DFT results

| Formula | Symmetry | Case | Theory | one-dimensional root-mean-square displacement of tin at 298 K from dispersion-corrected r2SCAN [Å] |
|---|---|---|---|---|
| SnBaSb$_{2}$ | Pnma | element: Sn | r2SCAN+rVV10, harmonic | 0.1262 |
| LiYPtSn | F-43m | - | r2SCAN+rVV10, harmonic | 0.0731 |